{"compound": "Fr2AgCl7", "space_group": "I4/mmm", "method": "r2SCAN+rVV10 shifted to the HSE06 gap", "computed optical absorption onset relative to Eg [eV]": 0.08, "direct absorption onset at α = 10 μm⁻¹ [eV]": 1.85, "maximum theoretical PV efficiency for a 0.5-micrometer-thick absorber (direct absorption only) [%]": 25.8}
{"compound": "Li3CeBi2", "space_group": "P-3m1", "method": "r2SCAN shifted to the HSE06 gap", "computed optical absorption onset relative to Eg [eV]": 0.62, "direct absorption onset at α = 10 μm⁻¹ [eV]": 1.24, "direct-transition absorption coefficient α(589 nm) [per μm]": 45, "maximum theoretical PV efficiency for a 0.5-micrometer-thick absorber (direct absorption only) [%]": 7.6}